At the SevenNet-l3i5 (machine-learned potential) level, Fe7InC2 (space group Fm-3m) shows a G_VRH of 74.98 GPa, an isotropic Young's modulus in the Voigt–Reuss–Hill (VRH) scheme of 204.5 GPa, an elastic stiffness coefficient c11 of 388.5 GPa, an elastic stiffness coefficient c12 of 181.1 GPa, an elastic stiffness coefficient c44 of 60.21 GPa and a maximum zone-centre phonon frequency ω_max of the modelled cell of 648.1 cm^-1.
At the PBEsol+D3(BJ) level, Hg2Ge2PAs3 (space group C2) shows a G_VRH of 30.33 GPa, an isotropic Young's modulus in the Voigt–Reuss–Hill (VRH) scheme of 79.29 GPa and a ν_VRH of 0.307.
According to PET-OMat-S (machine-learned potential), In2GaAs2Sb (space group Pm) has a G_VRH of 25.69 GPa, an isotropic Young's modulus in the Voigt–Reuss–Hill (VRH) scheme of 65.07 GPa, a ν_VRH of 0.266 and a Vickers hardness HV from an empirical formula of 3.880 GPa.
According to SevenNet-0 (machine-learned potential), Mg2CoSn (space group P63/mmc) has a G_VRH of 31.68 GPa, an isotropic Young's modulus in the Voigt–Reuss–Hill (VRH) scheme of 85.03 GPa, an elastic stiffness coefficient c11 of 128.0 GPa, an elastic stiffness coefficient c12 of 89.62 GPa, an elastic stiffness coefficient c13 of 52.00 GPa and an elastic stiffness coefficient c33 of 164.1 GPa.